First-principles data

Task: estimate the GGA-PBEsol result for gadolinium-doped wurtzite GaN (41.7% of cation sites) (no applied stress, one SQS realization with cell contents Ga28Gd20N48) (remark: not checked against measurements).
Answer: cell length a 3.464 angstrom and c 5.392 angstrom

Task: estimate the non-spin-polarized r2SCAN+rVV10//rev-vdW-DF2 in VASP result for BH2F* dissociation to BH2* + F* at the (110) surface of tungsten (remark: the same calculation in rev-vdW-DF2 missed its lab check; these minima needn't be the lowest).
Answer: intrinsic forward barrier from the minimum immediately before the transition state 0.477 eV and Ea,rev from the local minimum directly following the TS 0.573 eV